{"compound": "Sc₅Te₃", "space_group": "P6₃/mcm, No. 193", "method": "PBEsol", "DOS near EF (about ±0.4 eV) [states/eV per atom]": 0.853}
{"compound": "HfPd₂Ag", "space_group": "P4/mmm, No. 123", "system": "Ta incorporated on the Hf sublattice, 1 in every 8 substituted", "method": "PBEsol", "DOS near EF (about ±0.4 eV) [states/eV per atom]": 0.402}
{"compound": "MnRuCoGa", "space_group": "F4̄3m, No. 216", "system": "Sn incorporated on the Ga sublattice, 1 in every 8 substituted", "method": "r2SCAN", "remark": "doubtful", "DOS near EF (about ±0.4 eV) [states/eV per atom]": 0.591, "spin polarization ratio near the Fermi energy [%]": 61.74, "total spin moment ms of the cell [μB]": 26.21, "highest spin moment of any atom [μB]": 3.384}
{"compound": "Ca₂Pt₃PdSi₄", "space_group": "C222, No. 21", "method": "r2SCAN+SOC", "DOS near EF (about ±0.4 eV) [states/eV per atom]": 0.422}
{"compound": "Y₄CNSe₂", "space_group": "P2/m, No. 10", "system": "S incorporated on the N sublattice, 1 in every 4 substituted", "method": "HSE06", "DOS near EF (about ±0.4 eV) [states/eV per atom]": 0.239}
{"compound": "HfZr2Ag", "space_group": "P4/mmm", "method": "r2SCAN+rVV10", "DOS near EF (about ±0.4 eV) [states/eV per atom]": 0.823}
{"compound": "WSnS4", "space_group": "P1", "method": "rVV10", "DOS near EF (about ±0.4 eV) [states/eV per atom]": 0.422, "arithmetic mean of the Voigt and Reuss shear moduli [GPa]": 17.33, "Young's modulus (Voigt–Reuss–Hill average) [GPa]": 44.43, "Hill-averaged Poisson ratio": 0.282}
{"compound": "Hf₂Cu₂Ga", "space_group": "P4/mbm, No. 127", "system": "Ge incorporated on the Ga sublattice, 1 in every 6 substituted", "method": "HSE06", "DOS near EF (about ±0.4 eV) [states/eV per atom]": 0.410}
{"compound": "Rb₂LiHgF₆", "space_group": "Fm3̄m, No. 225", "method": "rev-vdW-DF2", "DOS near EF (about ±0.4 eV) [states/eV per atom]": 0.460}
{"compound": "Co5Ga", "space_group": "C2/m", "method": "r2SCAN", "DOS near EF (about ±0.4 eV) [states/eV per atom]": 0.734, "spin polarization ratio near the Fermi energy [%]": -61.45, "highest spin moment of any atom [μB]": 1.862}
{"compound": "Fe₆B₂Ge", "space_group": "Immm, No. 71", "system": "Ga incorporated on the B sublattice (next to 1 B and 8 Fe), 1 in every 8 substituted", "method": "PBEsol", "DOS near EF (about ±0.4 eV) [states/eV per atom]": 0.916, "spin polarization ratio near the Fermi energy [%]": -32.81, "total spin moment ms of the cell [μB]": 41.12, "highest spin moment of any atom [μB]": 2.141}
{"compound": "Mg₄In₄Ga", "space_group": "Cm, No. 8", "method": "LDA", "DOS near EF (about ±0.4 eV) [states/eV per atom]": 0.405}